Relaxed structures from a DFT study of atomic Cl adsorbed on Si-terminated TaSi2(10-12) precovered with 7.9 Br per nm²

They can include metastable forms and reference structures, such as a clean host or a free molecule. Learned potentials proposed many of the starting structures, and made any amorphous part.

A slab (Br12ClSi60Ta27), relaxed in rev-vdW-DF2 with the first 45 atoms held:
100
Lattice="14.3049 0 0 -4.6427 10.6756 0 0 0 22.5" pbc="T T F"
Si 10.787 1.638 6
Si 6.519 2.264 6.038
Si -0.298 5.197 6
Si 9.74 5.822 6.038
Si 2.923 8.755 6
Si -1.344 9.381 6.038
Si 13.721 0.529 6.488
Si 2.636 4.087 6.488
Si 5.857 7.646 6.488
Ta 8.317 0.564 6.88
Si 4.068 1.101 6.86
Ta 11.538 4.123 6.88
Si 7.289 4.66 6.86
Ta 0.454 7.681 6.88
Si 10.509 8.218 6.86
Ta 0.257 3.004 7.31
Ta 3.478 6.563 7.31
Ta 6.698 10.121 7.31
Ta 1.67 0.107 7.74
Ta 4.891 3.665 7.74
Ta 8.112 7.224 7.74
Si 9.069 3.049 7.759
Si -2.015 6.607 7.759
Si 1.205 10.166 7.759
Si 12.182 1.921 8.132
Si 1.098 5.48 8.132
Si 4.319 9.038 8.132
Si 6.761 2.045 8.581
Si 2.493 2.671 8.62
Si 9.981 5.604 8.581
Si 5.714 6.229 8.62
Si -1.103 9.162 8.581
Si 8.935 9.788 8.62
Si 9.695 0.936 9.069
Si -1.389 4.494 9.069
Si 1.831 8.053 9.069
Si 0.042 1.508 9.442
Si 3.263 5.067 9.442
Si 6.483 8.625 9.442
Ta 4.291 0.971 9.461
Ta 7.512 4.53 9.461
Ta 10.733 8.088 9.461
Ta 10.536 3.411 9.891
Ta -0.548 6.97 9.891
Ta 2.672 10.528 9.891
Ta 0.855 4.047 10.232
Ta 11.955 0.518 10.3
Si 5.051 3.472 10.299
Si 8.264 7.005 10.323
Ta 4.094 7.621 10.318
Si -2.779 10.583 10.357
Si 8.182 2.318 10.682
Si 11.377 5.869 10.692
Si 0.29 9.429 10.691
Si 2.741 2.472 11.114
Si 4.919 10.213 11.139
Si 9.121 9.557 11.214
Si 12.77 3.073 11.304
Si 5.895 6.019 11.278
Si 1.679 6.62 11.268
Si 5.673 1.356 11.691
Si 8.882 4.898 11.729
Si -2.177 8.477 11.782
Ta 3.5 4.915 11.954
Ta 6.732 8.557 11.951
Ta 0.341 1.44 12.061
Si 10.396 1.957 12.13
Si -0.814 5.496 12.145
Si 2.43 8.999 12.056
Ta 6.523 3.763 12.391
Ta 9.765 7.328 12.395
Ta 3.27 0.311 12.572
Ta 7.944 0.799 12.785
Si 1.106 4.32 12.791
Si 11.993 0.354 12.931
Ta 11.109 4.448 12.858
Ta 0.078 7.989 12.873
Si 4.426 7.999 12.922
Si 4.217 2.746 13.19
Si -3.743 9.863 13.151
Si 7.377 6.339 13.258
Si 8.769 3.102 13.491
Si 0.965 10.321 13.463
Si -2.265 6.724 13.744
Si 5.284 10.094 13.839
Si 1.932 2.416 13.943
Si 13.435 1.582 14.326
Br 3.82 6.208 14.293
Cl 12.705 3.581 14.777
Br 9.389 8.631 14.764
Br 5.644 3.401 15.021
Br -1.869 10.245 15.146
Br 0.872 7.536 15.204
Br 6.892 0.275 15.284
Br 9.654 4.191 15.297
Br 7.055 6.483 15.536
Br 1.952 3.049 16.111
Br -2.314 6.703 16.051
Br 5.56 9.775 16.076
Br 13.456 0.836 16.442

A slab (Br12ClSi60Ta27), relaxed in rev-vdW-DF2 with the first 45 atoms held:
100
Lattice="14.3049 0 0 -4.6427 10.6756 0 0 0 22.5" pbc="T T F"
Si 10.787 1.638 6
Si 6.519 2.264 6.038
Si -0.298 5.197 6
Si 9.74 5.822 6.038
Si 2.923 8.755 6
Si -1.344 9.381 6.038
Si 13.721 0.529 6.488
Si 2.636 4.087 6.488
Si 5.857 7.646 6.488
Ta 8.317 0.564 6.88
Si 4.068 1.101 6.86
Ta 11.538 4.123 6.88
Si 7.289 4.66 6.86
Ta 0.454 7.681 6.88
Si 10.509 8.218 6.86
Ta 0.257 3.004 7.31
Ta 3.478 6.563 7.31
Ta 6.698 10.121 7.31
Ta 1.67 0.107 7.74
Ta 4.891 3.665 7.74
Ta 8.112 7.224 7.74
Si 9.069 3.049 7.759
Si -2.015 6.607 7.759
Si 1.205 10.166 7.759
Si 12.182 1.921 8.132
Si 1.098 5.48 8.132
Si 4.319 9.038 8.132
Si 6.761 2.045 8.581
Si 2.493 2.671 8.62
Si 9.981 5.604 8.581
Si 5.714 6.229 8.62
Si -1.103 9.162 8.581
Si 8.935 9.788 8.62
Si 9.695 0.936 9.069
Si -1.389 4.494 9.069
Si 1.831 8.053 9.069
Si 0.042 1.508 9.442
Si 3.263 5.067 9.442
Si 6.483 8.625 9.442
Ta 4.291 0.971 9.461
Ta 7.512 4.53 9.461
Ta 10.733 8.088 9.461
Ta 10.536 3.411 9.891
Ta -0.548 6.97 9.891
Ta 2.672 10.528 9.891
Ta 11.948 0.513 10.303
Si 5.036 3.428 10.312
Si 8.32 7.027 10.349
Ta 4.093 7.656 10.261
Si -2.815 10.565 10.316
Ta 0.864 4.069 10.366
Si 8.152 2.322 10.684
Si 11.435 5.84 10.697
Si 0.318 9.436 10.678
Si 1.707 6.612 11.124
Si 4.908 10.192 11.118
Si 2.707 2.417 11.191
Si 5.829 5.957 11.172
Si 9.169 9.561 11.151
Si 12.737 3.065 11.327
Si 5.63 1.347 11.742
Si 8.885 4.873 11.706
Si -2.17 8.48 11.708
Ta 0.256 1.389 11.99
Ta 3.495 4.951 11.976
Si 10.285 1.989 12.125
Si -0.663 5.416 12.116
Ta 6.714 8.575 12.083
Si 2.536 8.979 12.167
Ta 3.304 0.206 12.418
Ta 6.518 3.771 12.384
Ta 9.712 7.365 12.566
Ta 7.882 0.829 12.762
Ta 0.129 7.93 12.774
Si 11.9 0.474 12.928
Ta 11.068 4.495 12.86
Si 4.398 7.534 12.856
Si 1.384 3.732 13.04
Si 7.322 6.24 12.999
Si -3.67 9.902 13.182
Si 4.121 2.761 13.311
Si -2.137 6.741 13.423
Si 0.938 10.239 13.497
Si 8.823 3.047 13.728
Si 2.269 6.674 13.738
Si 5.088 9.992 13.752
Si 13.464 1.723 14.253
Br 8.171 8.706 14.398
Br 6.381 5.194 14.839
Cl 12.117 3.371 14.881
Br 9.892 5.924 14.947
Br -2.204 10.537 14.995
Br 6.753 0.419 15.27
Br 0.887 4.202 15.252
Br -0.907 7.401 15.284
Br 4.118 2.795 15.61
Br 2.912 6.921 15.943
Br 8.98 2.863 16.017
Br 5.421 9.702 15.999
Br 13.657 0.93 16.353

A slab (Br12ClSi60Ta27), relaxed in rev-vdW-DF2 with the first 45 atoms held:
100
Lattice="14.3049 0 0 -4.6427 10.6756 0 0 0 22.5" pbc="T T F"
Si 10.787 1.638 6
Si 6.519 2.264 6.038
Si -0.298 5.197 6
Si 9.74 5.822 6.038
Si 2.923 8.755 6
Si -1.344 9.381 6.038
Si 13.721 0.529 6.488
Si 2.636 4.087 6.488
Si 5.857 7.646 6.488
Ta 8.317 0.564 6.88
Si 4.068 1.101 6.86
Ta 11.538 4.123 6.88
Si 7.289 4.66 6.86
Ta 0.454 7.681 6.88
Si 10.509 8.218 6.86
Ta 0.257 3.004 7.31
Ta 3.478 6.563 7.31
Ta 6.698 10.121 7.31
Ta 1.67 0.107 7.74
Ta 4.891 3.665 7.74
Ta 8.112 7.224 7.74
Si 9.069 3.049 7.759
Si -2.015 6.607 7.759
Si 1.205 10.166 7.759
Si 12.182 1.921 8.132
Si 1.098 5.48 8.132
Si 4.319 9.038 8.132
Si 6.761 2.045 8.581
Si 2.493 2.671 8.62
Si 9.981 5.604 8.581
Si 5.714 6.229 8.62
Si -1.103 9.162 8.581
Si 8.935 9.788 8.62
Si 9.695 0.936 9.069
Si -1.389 4.494 9.069
Si 1.831 8.053 9.069
Si 0.042 1.508 9.442
Si 3.263 5.067 9.442
Si 6.483 8.625 9.442
Ta 4.291 0.971 9.461
Ta 7.512 4.53 9.461
Ta 10.733 8.088 9.461
Ta 10.536 3.411 9.891
Ta -0.548 6.97 9.891
Ta 2.672 10.528 9.891
Ta 0.855 4.047 10.232
Ta 11.955 0.518 10.3
Si 5.051 3.472 10.298
Si 8.265 7.006 10.323
Ta 4.094 7.621 10.318
Si -2.78 10.583 10.357
Si 8.182 2.318 10.682
Si 11.377 5.869 10.692
Si 0.29 9.43 10.69
Si 2.741 2.472 11.114
Si 4.919 10.213 11.139
Si 9.121 9.558 11.214
Si 12.77 3.074 11.304
Si 5.894 6.019 11.278
Si 1.679 6.621 11.266
Si 5.673 1.356 11.692
Si 8.881 4.899 11.729
Si -2.177 8.477 11.783
Ta 3.499 4.915 11.955
Ta 6.732 8.557 11.951
Ta 0.342 1.441 12.061
Si 10.396 1.956 12.13
Si -0.813 5.496 12.146
Si 2.43 8.999 12.055
Ta 6.523 3.763 12.391
Ta 9.765 7.328 12.395
Ta 3.269 0.312 12.572
Ta 7.944 0.8 12.785
Si 1.107 4.319 12.791
Si 11.993 0.353 12.933
Ta 11.108 4.448 12.858
Ta 0.079 7.988 12.873
Si 4.426 8.001 12.923
Si 4.217 2.746 13.191
Si -3.743 9.864 13.152
Si 7.378 6.339 13.258
Si 8.769 3.103 13.49
Si 0.964 10.32 13.463
Si -2.265 6.724 13.742
Si 5.285 10.094 13.84
Si 1.932 2.417 13.944
Si 13.438 1.582 14.325
Br 3.82 6.209 14.293
Cl 12.701 3.579 14.776
Br 9.39 8.632 14.764
Br 5.645 3.402 15.02
Br -1.868 10.252 15.147
Br 0.871 7.535 15.203
Br 6.891 0.275 15.283
Br 9.651 4.192 15.297
Br 7.054 6.485 15.535
Br -2.314 6.702 16.049
Br 1.952 3.054 16.111
Br 5.56 9.777 16.078
Br 13.46 0.839 16.442

A slab (Br12ClSi60Ta27), relaxed in rev-vdW-DF2 with the first 45 atoms held:
100
Lattice="14.3049 0 0 -4.6427 10.6756 0 0 0 22.5" pbc="T T F"
Si 10.787 1.638 6
Si 6.519 2.264 6.038
Si -0.298 5.197 6
Si 9.74 5.822 6.038
Si 2.923 8.755 6
Si -1.344 9.381 6.038
Si 13.721 0.529 6.488
Si 2.636 4.087 6.488
Si 5.857 7.646 6.488
Ta 8.317 0.564 6.88
Si 4.068 1.101 6.86
Ta 11.538 4.123 6.88
Si 7.289 4.66 6.86
Ta 0.454 7.681 6.88
Si 10.509 8.218 6.86
Ta 0.257 3.004 7.31
Ta 3.478 6.563 7.31
Ta 6.698 10.121 7.31
Ta 1.67 0.107 7.74
Ta 4.891 3.665 7.74
Ta 8.112 7.224 7.74
Si 9.069 3.049 7.759
Si -2.015 6.607 7.759
Si 1.205 10.166 7.759
Si 12.182 1.921 8.132
Si 1.098 5.48 8.132
Si 4.319 9.038 8.132
Si 6.761 2.045 8.581
Si 2.493 2.671 8.62
Si 9.981 5.604 8.581
Si 5.714 6.229 8.62
Si -1.103 9.162 8.581
Si 8.935 9.788 8.62
Si 9.695 0.936 9.069
Si -1.389 4.494 9.069
Si 1.831 8.053 9.069
Si 0.042 1.508 9.442
Si 3.263 5.067 9.442
Si 6.483 8.625 9.442
Ta 4.291 0.971 9.461
Ta 7.512 4.53 9.461
Ta 10.733 8.088 9.461
Ta 10.536 3.411 9.891
Ta -0.548 6.97 9.891
Ta 2.672 10.528 9.891
Ta 11.936 0.516 10.27
Si 5.046 3.432 10.311
Ta 0.853 4.078 10.291
Si 8.265 7.011 10.303
Ta 4.093 7.626 10.341
Si -2.785 10.572 10.34
Si 8.186 2.3 10.705
Si 11.349 5.894 10.677
Si 0.295 9.437 10.688
Si 2.668 2.417 11.133
Si 4.918 10.213 11.147
Si 12.824 3.115 11.161
Si 1.714 6.674 11.218
Si 9.149 9.585 11.196
Si 5.865 5.982 11.282
Si 5.721 1.318 11.729
Si 8.886 4.925 11.719
Si -2.249 8.499 11.793
Ta 6.769 8.543 11.93
Ta 0.272 1.427 12.012
Ta 3.459 4.875 12.001
Si -0.87 5.479 12.063
Si 10.417 1.916 12.175
Si 2.432 9.043 12.169
Ta 6.526 3.741 12.408
Ta 9.729 7.37 12.384
Ta 3.383 0.206 12.456
Si 12.223 0.366 12.842
Ta 11.135 4.424 12.784
Ta 0.027 7.988 12.807
Ta 8.034 0.838 12.903
Si 4.478 8.071 12.958
Si 4.133 2.648 13.18
Si 1.148 5.347 13.167
Si 7.387 6.306 13.241
Si -3.736 9.964 13.248
Si 8.803 3.219 13.52
Si 1.659 3.045 13.643
Si 12.861 2.676 13.732
Si -2.29 6.72 13.687
Si 1.047 10.296 13.734
Si 5.523 10.111 13.826
Br 4.086 6.186 14.315
Br 9.245 8.675 14.766
Br 5.579 3.197 14.984
Br -2.104 10.329 14.996
Br 0.954 6.837 15.054
Br 9.993 4.234 15.231
Cl 7.245 6.217 15.348
Br 8.291 1.272 15.497
Br 12.856 1.974 15.918
Br 1.937 3.196 15.922
Br -2.292 6.847 15.989
Br 5.919 9.462 15.97
Br 1.02 10.08 16.025

A slab (Br12Si60Ta27), relaxed in rev-vdW-DF2 with the first 45 atoms held:
99
Lattice="14.3049 0 0 -4.6427 10.6756 0 0 0 22.5" pbc="T T F"
Si 10.787 1.638 6
Si 6.519 2.264 6.038
Si -0.298 5.197 6
Si 9.74 5.822 6.038
Si 2.923 8.755 6
Si -1.344 9.381 6.038
Si 13.721 0.529 6.488
Si 2.636 4.087 6.488
Si 5.857 7.646 6.488
Ta 8.317 0.564 6.88
Si 4.068 1.101 6.86
Ta 11.538 4.123 6.88
Si 7.289 4.66 6.86
Ta 0.454 7.681 6.88
Si 10.509 8.218 6.86
Ta 0.257 3.004 7.31
Ta 3.478 6.563 7.31
Ta 6.698 10.121 7.31
Ta 1.67 0.107 7.74
Ta 4.891 3.665 7.74
Ta 8.112 7.224 7.74
Si 9.069 3.049 7.759
Si -2.015 6.607 7.759
Si 1.205 10.166 7.759
Si 12.182 1.921 8.132
Si 1.098 5.48 8.132
Si 4.319 9.038 8.132
Si 6.761 2.045 8.581
Si 2.493 2.671 8.62
Si 9.981 5.604 8.581
Si 5.714 6.229 8.62
Si -1.103 9.162 8.581
Si 8.935 9.788 8.62
Si 9.695 0.936 9.069
Si -1.389 4.494 9.069
Si 1.831 8.053 9.069
Si 0.042 1.508 9.442
Si 3.263 5.067 9.442
Si 6.483 8.625 9.442
Ta 4.291 0.971 9.461
Ta 7.512 4.53 9.461
Ta 10.733 8.088 9.461
Ta 10.536 3.411 9.891
Ta -0.548 6.97 9.891
Ta 2.672 10.528 9.891
Ta 11.947 0.52 10.27
Si 5.042 3.471 10.309
Ta 0.852 4.049 10.252
Si 8.264 7.001 10.319
Ta 4.094 7.623 10.327
Si -2.773 10.581 10.351
Si 8.186 2.313 10.687
Si 11.38 5.887 10.689
Si 0.282 9.43 10.691
Si 2.723 2.446 11.128
Si 12.782 3.11 11.139
Si 4.936 10.207 11.125
Si 9.123 9.559 11.191
Si 5.872 6.009 11.304
Si 1.67 6.61 11.285
Si 5.697 1.339 11.69
Si 8.871 4.911 11.729
Si -2.191 8.464 11.791
Ta 3.46 4.883 11.989
Ta 6.756 8.544 11.951
Si 2.43 8.985 12.049
Ta 0.285 1.471 12.068
Si 10.412 1.889 12.138
Si -0.819 5.5 12.205
Ta 6.528 3.75 12.408
Ta 9.751 7.352 12.396
Ta 3.28 0.275 12.574
Ta 7.988 0.784 12.792
Si 1 4.154 12.841
Ta 11.104 4.396 12.782
Si 12.241 0.352 12.851
Ta 0.065 7.992 12.876
Si 4.453 8.128 12.979
Si -3.775 9.891 13.14
Si 4.245 2.715 13.185
Si 7.396 6.32 13.268
Si 8.799 3.116 13.482
Si 0.997 10.314 13.472
Si 12.859 2.716 13.727
Si -2.285 6.652 13.752
Si 5.476 10.234 13.823
Si 2.029 2.337 13.981
Br 3.873 6.218 14.273
Br 9.436 8.713 14.825
Br 5.659 3.366 15.028
Br 0.92 7.488 15.175
Br -1.75 10.169 15.152
Br 6.96 0.244 15.287
Br 9.92 4.033 15.265
Br 7.186 6.392 15.553
Br 12.933 2.094 15.932
Br -2.246 6.568 16.037
Br 5.779 9.88 16.05
Br 2.059 2.909 16.154
